AlNiCo$_{2}$ in P4/mmm, at 6 GPa / PBEsol+DMFT / computed band gap: 0.00 eV
L12 Al$_{3}$Ti, -0.5% biaxial strain in the (001) plane / HSE / computed band gap: 0.00 eV; vs expt.: unstrained Al3Ti (phase not stated): band gap = 0 eV (metallic, no gap)
Al$_{3}$PAs$_{2}$ in P3m1 / TASK / computed band gap: 2.63 eV
Zn$_{3}$Hg$_{2}$MgTe$_{6}$ in P3m1 / HSE / computed band gap: 1.14 eV
Pb2HfZrO6 in P1, at 6 GPa / HISS / computed band gap: 4.18 eV
BaCaS2 in R-3m, on the lattice of SrCaS2 / vdW-DF-cx / computed band gap: 1.72 eV
rock-salt TaC in Fm$\bar{3}$m, -1.5% biaxial strain in the (110) plane / HSE / computed band gap: 0.00 eV
NiHfSrAs$_{2}$ in I$\bar{4}$m2, on the lattice of SrTiNiAs2 / HSE (remark: doubtful) / computed band gap: 0.38 eV
ilmenite TiNiO$_{3}$ in R$\bar{3}$, +4.5% uniaxial strain along [1-100], other dimensions held / r2SCAN0 (remark: not the ground state) / computed band gap: 5.55 eV
half-Heusler TiPtGe in F-43m, at 12 GPa / GW (G0W0 from HSE06) / computed band gap: 1.53 eV
CdPd$_{5}$ in P2/m / HSE / computed band gap: 0.00 eV
SnPb$_{5}$Te$_{6}$ in C2/m, +2.25% biaxial strain in the (100) plane, other dimensions held / HISS / computed band gap: 1.03 eV
Zn$_{5}$Ga in P$\bar{3}$m1 / HSE / computed band gap: 0.00 eV
LiScSTe in Cc / LDA / computed band gap: 1.61 eV
SrBaAgBi in F-43m / HSE12s / computed band gap: 0.18 eV
Al2PAsO8 in Cmmm, +2.4% shear strain between [001] and [100] / DD-r2SCANH / computed band gap: 5.73 eV